Calculated properties

Hg<sub>2</sub>Mo<sub>2</sub>O<sub>7</sub> (No. 13) by DD-PBE0 -> theoretical widest DOS gap near the Fermi level E<sub>F</sub> 3.470 eV, theoretical HOMO-LUMO energy gap ΔE<sub>HL</sub> 3.470 eV
ordered GaTe<sub>0.5</sub>Se<sub>0.125</sub>S<sub>0.375</sub> (No. 6), Br substitutional on Te (site 4 of 4), 1 in 8 by PBEsol+D3(BJ) (remark: doubtful) -> theoretical widest DOS gap near the Fermi level E<sub>F</sub> 0.433 eV
LuBiO3 (Pnma), Ti substituting for Bi, 25% Ti by r2SCAN+D3(BJ)-ATM -> theoretical widest DOS gap near the Fermi level E<sub>F</sub> 1.403 eV, theoretical HOMO-LUMO energy gap ΔE<sub>HL</sub> 0.719 eV
Pb6SSeTe4 (P1), Sn-on-Pb substitution (Sn_Pb) (next to 2 S and 4 Te), sublattice concentration 1/18 by sX-LDA -> theoretical widest DOS gap near the Fermi level E<sub>F</sub> 0.835 eV, theoretical HOMO-LUMO energy gap ΔE<sub>HL</sub> 0.835 eV